amorphous SiO2 with one OH group to six Si (modelled as Si36O75H6), reaction Si-OH + HCl → Si-Cl + H2O of one molecule with one Si-OH bond, at one 1.62 Å bond picked for a low product, with the attacked Si bonded to 4 O, and the leaving O to 1 H and 1 Si at an angle of 124° to the bond by transition-state theory on r²SCAN+rVV10 (remark: not checked against measurements; the glass is a bond-switching model; no tunnelling or back reaction) -> log10 of the pre-exponential factor in s⁻¹ at 900 °C, including the zero-point contribution 11.9
columnar-ordered In-substituted wurtzite AlN (In on 16.7% of cation sites, filled columns parallel to the c axis), unstrained Al40In8N48 supercell by DFT-HSE06 (remark: the same calculation in r2SCAN+rVV10 missed its lab check) -> k_t^2 6.1 %
otherwise H-saturated Si(110), reaction CH3* + H* → CH4(g) (recombinative desorption) at two top atoms that surface each other across a trough (Ge-CH3 and Ge-H), cell cross-section 1.25 nm² parallel to the surface by HSE06-D3(BJ)//r²SCAN+rVV10 (remark: not checked against measurements; a state with two lone dangling bonds may have a lower, spin-polarized form) -> energy of reaction to the separated products 1.37 eV, pre-desorption reaction energy (to adsorbed products) 1.24 eV, E_des of the gaseous product 0.13 eV
the reaction Mo(CH3C(O)CC(CH3)O)(acac)* → Mo(acac)* + CH3C(O)CC(CH3)O* on Mo(110), acac: acetylacetonate by harmonic transition-state theory on optB88-vdW//rev-vdW-DF2 (remark: the same calculation in rev-vdW-DF2 missed its lab check on barriers; the barrier may be too low, as DFT didn't follow the whole path; the barrier may be far too high, as the path may not begin at the reactant's lowest pose; DFT didn't follow the whole path) -> log10(k_f/s⁻¹) at 200 °C -3.9, log10(k_f/s⁻¹) at 300 °C -0.9, log10(k_f/s⁻¹) at 400 °C 1.3, log10 of the reverse reaction rate per site in s⁻¹ at unit coverages and 300 °C 0.1
amorphous HfO2 with 6.7 OH per 100 Å² of surface, MoCl5 adsorbed on a full inhibitor layer of 3-hexyne (bound by hexyne + H* → C6H11*; 2.5 per nm²), cell footprint 1.19 nm² by rev-vdW-DF2//r²SCAN+rVV10 (remark: not checked against measurements; one patch of a glass that a learned potential made; the adsorbed precursor is ionized, so this holds only at about one per cell) -> molecular adsorption energy (negative if bound) -0.69 eV
rutile-phase TiO2 containing 1 Ga and 1 V in place of Ti atoms per 8 formula units, energetically most favorable arrangement found, stress-free (P1), referred to the ideal rutile cell with a ≤ b by PBEsol on r²SCAN+rVV10 geometries (remark: not checked against measurements) -> mean Born effective charge Z*_aa of Ga 3.75 e, site-averaged b-axis Born effective charge of gallium 3.49 e, mean cc component of the Born effective charge tensor of Ga 4.56 e, mean Born effective charge Z*_aa of O -2.70 e, site-averaged b-axis Born effective charge of oxygen -2.74 e, mean cc component of the Born effective charge tensor of O -3.31 e
amorphous SiO2 with 4.1 OH per nm², reaction O-H* + RuO4 → O-RuO3(OH)* at a full inhibitor layer of octylphosphonic acid (bound by OctPO3H2 + OH* → PC8H18O3* + H2O; 4.1 per nm²), less one molecule per cell,, 1.45 nm² cell, gas at 10 Pa by transition-state theory on optB88-vdW//r²SCAN+rVV10 (remark: not checked against measurements; an unconfirmed saddle; one patch of a glass that a learned potential made; the reference layer relaxed to a lower form; the slab has a lower form; with estimated vibrations) -> log10 of the forward rate constant from the adsorbed state (s⁻¹) at 250 °C -1.7
pristine Ru(0001) surface, reaction AlMe2* → AlMe* + Me* (further dissociation; following AlMe3 → AlMe2* + Me*; the grafted Al is bonded to three Ru of the surface), cell cross-section 1.01 nm² parallel to the surface by rev-vdW-DF2//r²SCAN+rVV10 (remark: not checked against measurements; a higher saddle may lie on the way; a ligand had already left the adsorbed group, unlike in the equation; the starting fragment isn't quite the equation's; the surface rearranged as it relaxed) -> reaction barrier 0.90 eV